Calculated properties

compound, space group, method, remark, result
Hf₄Zr₂TiCrN₄, Imm2, DFT-r2SCAN, -, electronic DOS in a window of about ±0.4 eV centered on the Fermi energy 0.537 states/eV per atom; spin polarisation in the vicinity of the Fermi level 23.27 %; largest normal-mode wavenumber at the simulation cell's Brillouin-zone center 540.4 cm⁻¹; maximum atom-resolved spin moment 2.444 μB
FeRu₃Pt₄, I4/mmm, DFT-r2SCAN, not the ground state, electronic DOS in a window of about ±0.4 eV centered on the Fermi energy 0.993 states/eV per atom; spin polarisation in the vicinity of the Fermi level 1.63 %; maximum atom-resolved spin moment 3.481 μB
Mn₃CrAl₂B₄, Cm, DFT (LDA), -, electronic DOS in a window of about ±0.4 eV centered on the Fermi energy 0.631 states/eV per atom; maximum atom-resolved spin moment 0.000 μB
AgAlTeSe, Pm, MS1, -, "electronic DOS in a window of about ±0.4 eV centered on the Fermi energy 0.065 states/eV per atom; energy of mixing ΔE_mix (reference states: AgAlTe₂ and AgAlSe₂, both in space group Pmn21) 15.65 meV per atom"
NbTiGe, I4/mmm, OFR2, -, electronic DOS in a window of about ±0.4 eV centered on the Fermi energy 0.650 states/eV per atom
SrCaY₂Au₄Zn₄, C2/m, AM05, -, electronic DOS in a window of about ±0.4 eV centered on the Fermi energy 0.622 states/eV per atom
Ta₄AlGe, I422, DFT-r2SCAN, -, electronic DOS in a window of about ±0.4 eV centered on the Fermi energy 0.568 states/eV per atom
TaAlSn, Imma, DFT-r2SCAN, -, electronic DOS in a window of about ±0.4 eV centered on the Fermi energy 0.412 states/eV per atom; largest normal-mode wavenumber at the simulation cell's Brillouin-zone center 317.2 cm⁻¹